| Crystal | System | Theory | Remark | Thermochemical threshold energy at 0 K [eV] |
|---|---|---|---|---|
| gas-phase DEA channel Si(CF3)F + e⁻ → SiF + CF3⁻ | - | r2SCAN-D4//ωB97X-D3(BJ) | not checked against measurements | 1.26 |
| dissociative electron ionisation of isolated CoF2(OH) (products: CoF2, OH⁺, 2 e⁻) | - | B2GP-PLYP-D3(BJ)//ωB97X-D3(BJ) | not checked against measurements | 14.82 |
| gas-phase dissociative attachment (e + PH2(CF3) → CF3 + PH2⁻) | - | PBE0-D3(BJ)//ωB97X-D3(BJ) | not checked against measurements | 1.78 |
| dissociative electron attachment to gas-phase C3F6 yielding CF3CFCF⁻ + F | parent molecule: hexafluoropropene | r2SCAN-D4//ωB97X-D3(BJ) | not checked against measurements | 2.76 |
| gas-phase ion-pair formation e⁻ + AlMe2(CH2SiMe3) → AlMe(CH2SiMe3)⁺ (rearranged) + CH3⁻ + e⁻ | - | r2SCAN-D4//ωB97X-D3(BJ) | not checked against measurements | 9.09 |
| dissociative electron attachment to gas-phase ZrFCl3 yielding ZrFCl2⁻ + Cl | - | r2SCAN-D4//ωB97X-D3(BJ) | not checked against measurements; a ground state's spin is unsure | 3.94 |
| the gas-phase dissociative electron attachment e⁻ + CrOBr → CrO⁻ + Br | - | B2GP-PLYP-D3(BJ)//ωB97X-D3(BJ) | not checked against measurements; spin-contaminated; a ground state's spin is unsure | 2.34 |
| gas-phase dissociative ionization e⁻ + Ti(iPr)(OMe)3 → Ti(OMe)3⁺ + iPr + 2 e⁻ | - | B2GP-PLYP-D3(BJ)//ωB97X-D3(BJ) | not checked against measurements | 8.64 |
| gas-phase dissociative ionization e⁻ + NtBu → (CH3)2CN + CH3⁺ + 2 e⁻ | parent molecule: tert-butylnitrene | r2SCAN-D4//ωB97X-D3(BJ) | not checked against measurements | 10.76 |
| gas-phase ion-pair formation e⁻ + AsMe3 → AsMe2⁺ + CH3⁻ + e⁻ | - | B2GP-PLYP-D3(BJ)//ωB97X-D3(BJ) | not checked against measurements | 10.55 |
| dipolar dissociation (DD) channel e⁻ + CF3CH2CHF2 → F⁻ + [CF3CH2CHF]⁺ + e⁻ (gas phase) | parent molecule: 1,1,1,3,3-pentafluoropropane | PBE0-D3(BJ)//ωB97X-D3(BJ) | not checked against measurements | 10.24 |
| electron-induced ion-pair dissociation of gaseous RhH(CO)3 into CO⁺ and RhH(CO)2⁻ | - | ωB97M-V//ωB97X-D3(BJ) | not checked against measurements | 14.53 |